DFT results

HSE06@PBE predicts that a (11-20)-oriented surface of PbCdSSe (R3m) (8.1 Å film) has a computed band gap of 1.9 eV.